{"formula": "K16Na16PbO3(TeO3)15", "sg": "P3, trigonal", "xc": "DFT (r2SCAN)", "density [g/cc]": 3.77, "ΔE vs. competing phases [meV/atom]": 70, "cohesion energy [eV atom⁻¹]": 3.69}
{"formula": "NdRh3Si2", "sg": "Imma, orthorhombic", "xc": "DFT (r2SCAN)", "density [g/cc]": 8.73, "ΔE vs. competing phases [meV/atom]": -46, "total DOS at the Fermi energy [per eV per atom]": 0.16}
{"formula": "Mg8Hg7SnO16", "sg": "C2/m, monoclinic", "xc": "a fit to the RPA's screening (on r²SCAN's bands)", "inverse screening length μ [Å⁻¹]": 1.24}
{"formula": "Ba3Lu4O9", "sg": "R32", "case": "(01-12) surface", "xc": "the study of adsorption in HSE06 (starting from r²SCAN's structures)", "adsorption energy E_ads of F at the HSE06 level [eV]": -0.05}
{"formula": "Pd8Au2Te", "sg": "C2/m", "case": "(100) surface", "xc": "DFT (r2SCAN)", "surface energy γ [J/m2]": 1.3}
{"formula": "ZnBe3Te4", "sg": "I-42m, tetragonal", "xc": "r²SCAN+rVV10", "density [g/cc]": 5.25, "ΔE vs. competing phases [meV/atom]": 9, "cohesion energy [eV atom⁻¹]": 3.38}
{"formula": "RbAuS3", "sg": "C2/c", "xc": "r²SCAN+rVV10", "magnetization M [μB per atom]": 0.0}
{"formula": "Sr4CaO5", "sg": "R-3m", "xc": "G0W0@r²SCAN (with r²SCAN's spin-orbit coupling added)", "theoretical spin-orbit-corrected G0W0 minimum direct gap [eV]": 5.84, "lowest direct bandgap relative to the fundamental bandgap (one-shot GW with spin-orbit interaction) [eV]": 0.17}
{"formula": "ordered Ga0.75Al0.25P", "sg": "P-43m, cubic", "case": "Mg-for-Al substitution (Mg_Al)", "xc": "a hydrogen-like model (on r²SCAN's band mass)", "remark": "a hydrogen-like estimate", "defect acceptor level above the valence band edge [eV]": 0.08, "min(ET − EV, EC − ET) for the deepest defect level [eV]": 0.08}
{"formula": "AgIn3As2Te2", "sg": "P-4m2, tetragonal", "xc": "a search for surface states (r²SCAN+rVV10, from the crystal's gap and with no slab)", "remark": "with no slab calculated", "theoretical surface Eg with a semi-local functional [eV]": 0.00}
{"formula": "Li5TaO5", "sg": "C2/m, monoclinic", "xc": "an optimally tuned hybrid with spin-orbit coupling", "theoretical VBM–CBM gap [eV]": 6.6}
{"formula": "SiAs4Se8", "sg": "P1", "xc": "r²SCAN+rVV10", "theoretical smallest valence-to-conduction band separation at the same k-point [eV]": 1.05}
{"formula": "MgGa2SnAs4", "sg": "I-42m", "case": "(102) surface", "xc": "DFT (r2SCAN)", "Ead (intact H2, r2SCAN) [eV]": -0.09}
{"formula": "PbSn3Te4", "sg": "Pm-3m, cubic", "xc": "r²SCAN+rVV10", "formation enthalpy [eV atom⁻¹]": -0.3}
{"formula": "NiCd4In7Sn4As16 (001) surface", "sg": "I-4, tetragonal", "xc": "r²SCAN+rVV10", "surface energy γ [J/m2]": 0.8}
{"formula": "ZnAl2GeN4 (110) surface", "sg": "I-42m, tetragonal", "xc": "band alignment in G0W0 (on r²SCAN's bands)", "G0W0 ionization potential [eV]": 7.55, "G0W0 electron affinity of the most stable surface [eV]": 2.88}